{"compound": "Rh", "space_group": "Fm-3m", "system": "free-standing 0.67 nm thick (110) film, 5 atomic layers, with 9.8 Cl atoms/nm² adsorbed in an ordered layer on the top face", "method": "r2SCAN", "remark": "magnetic here, unlike the bulk, perhaps spuriously; functionals differ widely on its moments", "highest atom-resolved magnetic moment [μB]": 0.98, "minimum atomic magnetic moment m_min (negative when opposite to the largest moment) [μB]": 0.00, "summed site magnetic moments Σm_i per 6-atom cell [μB]": 2.24}
{"compound": "Co", "space_group": "Fm-3m", "system": "free-standing 0.61 nm diameter [110] nanowire, 7 atoms per repeat", "method": "RPBE on rescaled PBEsol geometries", "remark": "a lower magnetic state may have been missed", "highest atom-resolved magnetic moment [μB]": 1.86, "minimum atomic magnetic moment m_min (negative when opposite to the largest moment) [μB]": 1.74, "summed site magnetic moments Σm_i per 7-atom cell [μB]": 12.86}